Rb2Pt3O4 (space group R-3m); r2SCAN+rVV10; net spin moment 0.00 μB per atom
MgZn2BeTe4 (space group I-4); HSEsol; mean atomic volume 27.5 Å3/atom
alpha-LiMgP; LAK; net spin moment 0.00 μB per atom
Li2Cu2HfSe4 (space group P222); DFT (PBE); ΔH_f -0.84 eV atom⁻¹
CsTaWO6 (space group Ima2); r2SCAN meta-GGA; mean atomic volume 15.7 Å3/atom
Ba(BF4)2 (space group C2/m); QSGW with the vertex; vertex-corrected QSGW band gap 15.05 eV; minimum direct band gap from QSGW with vertex corrections 15.07 eV
Y2CrO6 (space group Ccce); r2SCAN meta-GGA; crystallographic density D_x 4.79 g/cm^3; E_hull (compound itself excluded from the hull) -13 meV/atom; E_coh 6.20 eV atom⁻¹
LiAgF3 (space group Im-3); r2SCAN meta-GGA; maximum on-site magnetic moment 0.39 μ_B; magnetisation μ_0M 0.11 T; magnitude of the spin polarization at the Fermi level 100 %; energy by which FM order is favored over the best competing order 0.0 meV per magnetic atom
ZnS2O7 (space group C2); DFT (PBE); ΔH_f -1.25 eV atom⁻¹
CuAs4Br (space group P-1); r2SCAN meta-GGA; crystallographic density D_x 4.84 g/cm^3; E_hull (compound itself excluded from the hull) -25 meV/atom; E_coh 2.92 eV atom⁻¹
Chevrel-phase HgMo6Se8; r2SCAN meta-GGA; crystallographic density D_x 7.24 g/cm^3; E_coh 4.18 eV atom⁻¹; density of states at the Fermi level 0.432 per eV per atom
SrHfO3 (space group R-3c); PBE0; calculated E_gap 6.54 eV [measured: SrHfO3 (cubic perovskite, Pm-3m): band gap 6.1 eV]